Calculations on Ca2AgAl6 (space group C2/m) with DFT-r2SCAN yield a C46 of -1.4 GPa. With DFT-r2SCAN, we obtain for low-temperature argyrodite Cu8GeS6 a C11 of 123 GPa, a C12 of 57.0 GPa, a C13 of 68.6 GPa, a C22 of 87.7 GPa, a C23 of 51.2 GPa and a C33 of 82.8 GPa. Calculations on CuNi3O4 (space group Cmmm) with r2SCAN+U yield a C11 of 369 GPa, a C12 of 121 GPa, a C13 of 173 GPa, a C22 of 245 GPa, a C23 of 122 GPa and a C33 of 372 GPa. With DFT-r2SCAN, we obtain for monoclinic AuSrO2 (space group C2/m) a C11 of 167 GPa, a C12 of 62.1 GPa, a C13 of 74.5 GPa, a C22 of 177 GPa, a C23 of 44.0 GPa and a C33 of 134 GPa. With DFT-r2SCAN, we obtain for triclinic Sr2Se3O8 (space group P-1) a C44 of 13.9 GPa, a C55 of 29.0 GPa, a C66 of 12.2 GPa, a C14 of -1.1 GPa, a C15 of -7.3 GPa and a C16 of 1.0 GPa. With DFT-r2SCAN, we obtain for MgCu4Sn-type Ni4MgPr a C11 of 181 GPa, a C12 of 94.3 GPa and a C44 of 59.5 GPa. Calculations on infinite-layer FeSrO2 (space group P4/mmm) with r2SCAN+U yield a C11 of 250 GPa, a C12 of 141 GPa, a C13 of 44.6 GPa, a C33 of 156 GPa, a C44 of 49.8 GPa and a C66 of 123 GPa. With DFT-r2SCAN, we obtain for orthorhombic Ag3NiY2 (space group Pmm2) (remark: elastically unstable) a C44 of -12.0 GPa, a C55 of 15.2 GPa and a C66 of 22.9 GPa.